HCdOCl (P63mc), +1.2% uniaxial strain along [11-20] by PBE -> cell parameter a 3.728 angstrom, lattice constant c 10.64 angstrom, mass density 4.239 g/cm3, average nearest-neighbor distance ⟨dNN⟩ 1.746 angstrom, shortest Cl–neighbor distance in the first coordination shell 2.717 angstrom, maximum first-shell bond length around chlorine 2.834 angstrom; vs measured: unstrained HCdOCl (CdI2 type, P63mc): a = 3.66, c = 10.27 Å
AgCu2Sn (R-3m), at 1.5 GPa by r²SCAN -> cell parameter a 4.456 angstrom, lattice constant c 21.78 angstrom, mass density 9.410 g/cm3, average nearest-neighbor distance ⟨dNN⟩ 2.658 angstrom, shortest Sn–neighbor distance in the first coordination shell 2.636 angstrom, maximum first-shell bond length around tin 3.272 angstrom